CaPb2S3 [Immm], V_S^{×}, S-rich growth conditions / r²SCAN+rVV10 / defect formation energy 3.14 eV